| crystal | space group | case | functional | result |
|---|---|---|---|---|
| Ba4GaO | Pmn21 | (100) surface, 10.6 Å film | HSE06 | electronic density of states near the Fermi level (within about 0.2 eV) 0.453 states/eV per atom |
| SnPd2BaSb(010) | P2_1/m | 7.0 Å film | HSE06 | electronic density of states near the Fermi level (within about 0.2 eV) 0.496 states/eV per atom |
| IrRu2Si3(110) | P4/mmm | 10.4 Å film | r2SCAN | electronic density of states near the Fermi level (within about 0.2 eV) 0.277 states/eV per atom |
| InCu4Mn(10-10) | P6_3mc | 4.2 Å film | PBEsol | electronic density of states near the Fermi level (within about 0.2 eV) 0.575 states/eV per atom; spin polarization near EF -21.58 % |
| VTi2Se6 | C2/m | - | rVV10 | electronic density of states near the Fermi level (within about 0.2 eV) 0.531 states/eV per atom; spin polarization near EF 61.20 %; largest local spin magnetic moment μ_spin 1.107 μB |
| Ti4FePd3 | P4/mmm | - | HSE06 | electronic density of states near the Fermi level (within about 0.2 eV) 0.605 states/eV per atom |
| Co2YBGe | I4mm | - | vdW-DF3-opt1 | electronic density of states near the Fermi level (within about 0.2 eV) 0.494 states/eV per atom |
| AlNbCN | P3m1 | (11-20) surface, 4.8 Å film | LDA | electronic density of states near the Fermi level (within about 0.2 eV) 0.266 states/eV per atom |
| Al5Cu4Co(010) | C2/m | 4.0 Å film | HSE06 | electronic density of states near the Fermi level (within about 0.2 eV) 0.315 states/eV per atom; spin polarization near EF 1.99 %; largest local spin magnetic moment μ_spin 1.785 μB |
| Ga2AgPd8(110) | C2/m | 3.8 Å film | LDA | electronic density of states near the Fermi level (within about 0.2 eV) 0.655 states/eV per atom |
| Rh2Mo(001) | Pnma | 4.1 Å film | r2SCAN | electronic density of states near the Fermi level (within about 0.2 eV) 0.958 states/eV per atom |
| ZnAu2MgBa(100) | I-4m2 | 4.3 Å film | HISS | electronic density of states near the Fermi level (within about 0.2 eV) 0.348 states/eV per atom |
| CaRuGa2 | R-3m | (11-20) surface, 10.5 Å film | PBEsol | electronic density of states near the Fermi level (within about 0.2 eV) 0.539 states/eV per atom |
| PdNb2 | Fmmm | - | optB86b-vdW | electronic density of states near the Fermi level (within about 0.2 eV) 0.726 states/eV per atom; Fermi-surface average of vF 5.040 10⁵ m/s |
| Sc3Pd2Al3Si | P-62m | (10-10) surface, 12.2 Å film | HSE06 | electronic density of states near the Fermi level (within about 0.2 eV) 0.314 states/eV per atom |
| SnTa8 | I4/mmm | - | HSE12s | electronic density of states near the Fermi level (within about 0.2 eV) 0.816 states/eV per atom |